Simulation summary

GAM gives Cu substituting for Fe in K2FeGeTe4 (I-42m) (1 in 4) a total spin moment per cell of 13 μB and a maximum local spin moment of 3.409 μB.

DFT (r2SCAN) predicts that the (10-11) Rh6 Ta7 surface (R-3m, #166) (13.3 Å thick film) has a surface energy per unit area of 2.81 J/m^2.

r2SCAN+rVV10 predicts that Ga11 Ge6 O30 Sc1 (P1, #1) (remark: doubtful: it includes the strain energy of another functional's geometry) has a formation energy per atom of -2.09 eV per atom.

rev-vdW-DF2 gives Zn4SSe2Te (R3m) (remark: doubtful: the gap is so narrow that the bands may be inverted) a hole eff. mass (directional harmonic avg.) of 0.186 m₀.

PET-OMAD-S (machine-learned potential) predicts that MgCd2ZnTeS3 (Cm) has a polycrystalline shear modulus in the Voigt-Reuss-Hill approximation of 18.23 GPa, a VRH-averaged elastic modulus E of 49.28 GPa, a highest Γ-point phonon frequency of the simulation cell of 324.2 cm^-1, a mixing energy relative to MgCd2ZnTe4 and MgCd2ZnS4 in the P-42m structure of 34.42 meV atom⁻¹, a Poisson's ratio ν_H in the Hill approximation of 0.352 and a polycrystalline longitudinal sound velocity of 4.210 km/s.

PET-OMat-S (machine-learned potential) gives Al2 Ni1 Ti1 (P3m1, #156) (remark: without LO-TO splitting) a top zone-centre optical mode of 348 cm^-1.

DFT (PBEsol) gives a slab cut parallel to the (11-20) plane of F6 Rb1 Te1 (~8 Å thick, indexed on the ordered crystal's axes, outermost F replaced by Cl) a work function φ of 6.82 eV.

HISS gives the (010) Hf2 Mo1 N2 Ti1 surface (Amm2, #38) (7.5 Å thick film) (remark: doubtful: it includes the strain energy of another functional's geometry) a surface energy per unit area of 2.74 J/m^2.

GW (G₀W₀@HSE06) predicts that Bi1 Mg1 P1 Sr2 (Cmc21, #36) has a theoretical bandgap of 1.17 eV.

DFT (PBEsol) predicts that a sheet of In8Te3Se3S2 has an electron affinity (EA) of 4.23 eV.

r2SCAN+D3(BJ)-ATM gives the (110) surface of Ca4Al2N (I41/amd) (6.8 Å film) a work function φ of 2.67 eV.

DFT (r2SCAN) gives the (10-11) Co6 Sn6 Ti1 surface (P6/mmm, #191) (4.0 Å thick film) a near-Fermi-level density of states (DOS, window half-width ≈ 0.2 eV) of 0.624 states/eV per atom, a spin polarisation in the vicinity of the Fermi level of -32.85 % and a maximum local spin moment of 1.899 μB.

r2SCAN+D3(BJ) predicts that La(Ba) in Ba1 Ga4 (I4/mmm, #139) (1 out of 5) has a near-Fermi-level density of states (DOS, window half-width ≈ 0.4 eV) of 0.235 states/eV per atom.

hybrid DFT (HSE06) gives V(Cd)⁰ in Cd2 Hg1 Se4 Zn1 (Amm2, #38) (simulation box of 32 atoms) (remark: doubtful: the run may have ended in a false, metastable or unconverged electronic or spin state) a theoretical width of the largest electronic gap close to E_F of 1.148 eV.

As measured, bulk Sc3FeC4 (Immm) has a band gap of 0 eV (a metal, no gap). PBEsol+DMFT predicts that the (100) surface of Sc3FeC4 (Immm) (5.0 Å film) has a theoretical bandgap of 0.00 eV.

r2SCAN+D3(BJ)-ATM predicts that the (001) Al1 Ga1 P2 surface (P2/m, #10) (19.4 Å thick film) has an ionisation energy of 4.91 eV.

DFT (r2SCAN) gives V(Si)⁰ (site 3 of 5) in Ge11 Si5 (Cm, #8) (simulation box of 48 atoms) a mean outward NN displacement Δr around the defect of -0.163 Å and a largest atomic shift in the host crystal of 0.229 Å.

DFT (PBEsol) gives Pd(Fe) in tetrataenite (NiFe) (doped with 6.25% palladium) a lattice parameter along the a axis of 2.483 Å, a c of 3.536 Å, an average distance from the dopant site to its 12 nearest neighbors of 2.525 Å and a volumetric strain based on volume per atom of 1.188 %.

DSH predicts that Sr(Ba) in melilite-type Ba2CoSi2O7 (doped with 12.5% strontium) has a theoretical width of the largest electronic gap close to E_F of 6.916 eV, a theoretical HOMO-LUMO gap of 6.916 eV, a total spin moment per cell of 12 μB and a maximum local spin moment of 2.745 μB.

r2SCAN+rVV10 predicts that Cu(Al) in L21 NbRu2Al (1 out of 8) has a near-Fermi-level density of states (DOS, window half-width ≈ 0.4 eV) of 0.373 states/eV per atom.

DFT (PBEsol) predicts that the (001) As1 Cr1 Se1 surface (P213, #198) (6.0 Å thick film) has an average distance from each atom to its closest neighbor of 2.430 Å, a separation of the film's two opposite outermost atomic planes of 3.954 Å and a minimum atomic pair distance r_min of 2.412 Å.

r2SCAN+SOC predicts that the (010) surface of Ti2TaMo6 (C2/m) (6.6 Å film) has a theoretical bandgap of 0.00 eV.

DFT (r2SCAN) gives Ni(Pd)⁰ in Ni7 Pd1 (Fm-3m, #225) (Ni-rich limit, 32-atom supercell) a formation energy E_f of 0.06 eV.

hybrid DFT (HSE06) predicts that the (10-11) Al1 Co2 Cu2 surface (R-3m, #166) (6.6 Å thick film) (remark: doubtful: it includes the strain energy of another functional's geometry) has a surface energy per unit area of -0.14 J/m^2.